Simulation summary

With HSE06 on r²SCAN geometries, we obtain for an O atom (bonded to 1 In, 1 Ga and 2 Zn; 2.62 Å from the defect) at an O vacancy (charge 0; the missing O was bonded to 2 Ga and 1 Zn; nearest metals Ga at 1.4 Å, Zn at 1.4 Å, Ga at 2.1 Å, Zn at 3.5 Å and Zn at 3.6 Å) in a-InGaZnO4 (cooling rate 3 K/ps) (remark: such values missed their lab check; a learned potential made the glass) a quadrupole coupling C_Q of ¹⁷O of -3.43 MHz.